DFT results

According to HSE06, SrLaGaReO₆ in R3, No. 146 has a largest atomic moment of 1.38 μB, a magnetisation of 0.14 T and a lead of parallel spins over the best other order of -163 meV per magnetic atom.
At the r2SCAN level, a (112)-oriented TiAl3-type TaPt₃ surface shows a surface energy of 2.06 J/m².